Formula	Space group	System	Functional	Remark	Result
H/Si(100)-(2×1) at one H per dimer atom	-	reaction RuO4 → RuO3* + O* (with further changes of bonds, opening one of the surface's Si-Si bonds, with one of its O inserted into a bond of the surface), 1.18 nm² periodic slab, gas held at 10 Pa	transition-state theory on optB88-vdW//r2SCAN+rVV10	r2SCAN+rVV10 missed its lab check on sticking probabilities; a higher saddle may lie on the way; a lower, reacted state exists; a spin crossing wasn't calculated; a structure isn't fully relaxed; an electron probably moves on adsorption; an unconfirmed saddle; other bonds change too; the path was followed in a higher electronic state; with estimated vibrations	log10 of the net rate per site in s⁻¹ at 150 °C, for this reaction in the absence of competing ones 4.3; log10 of the net rate per site in s⁻¹ at 250 °C, for this reaction in the absence of competing ones 4.3; log10 of the net rate per site in s⁻¹ at 350 °C, for this reaction in the absence of competing ones 4.2; log10 of the net rate per site in s⁻¹ at 450 °C, for this reaction in the absence of competing ones 4.2
InGaZnO<sub>4</sub> (IGZO)	P2/m	Mn atom occupying a Ga lattice site (Mn<sub>Ga</sub>), Ga and Zn ordered in rows, charge +2, spin 1, about Cs symmetry, nucleus: Zn with 4 O at 1.95 to 2.12 Å, 3.38 Å from the atom with the most spin, mean of 2 alike	HSE06	-	zinc-67 nuclear quadrupole coupling constant (NQCC) 27.2 MHz; quadrupolar asymmetry parameter η<sub>Q</sub> 0.22; site spin magnetisation (Voronoi-cell integration) -0.003 electrons; PAW-sphere s spin population of the atom 0.001 electrons; d contribution to the site's PAW-sphere spin magnetisation -0.004 electrons
[Ga(C<sub>6</sub>H<sub>5</sub>N<sub>3</sub>)(H<sub>2</sub>O)<sub>5</sub>]³⁺ complex in water	-	octahedral, singlet, ligand bound by 1 ring N, protonated at ring N; ligand, in any protonation state: benzotriazole	ωB97M-V/SMD//B3LYP-D4 with 12 explicit outer waters	-	sum of IAO charges on the outer-shell water molecules 0.88 e
clean Si(001)-2×1, with one As atom just under the site	-	reaction SiH4(g) → SiH3* + H* (dissociative adsorption) at the two atoms of one dimer (bare Si and bare Si), 2.36 nm² cell	transition-state theory on RPBE//r2SCAN+rVV10	r2SCAN+rVV10 missed its lab check on barriers; its electronic state is in doubt	log rate (base 10, s⁻¹ per free site) with the gas at 1 Torr as the initial state, at 400 °C -0.8; log rate (base 10, s⁻¹ per free site) with the gas at 1 Torr as the initial state, at 600 °C 0.1; log rate (base 10, s⁻¹ per free site) with the gas at 1 Torr as the initial state, at 800 °C 0.7; log rate (base 10, s⁻¹ per free site) with the gas at 1 Torr as the initial state, at 1000 °C 1.2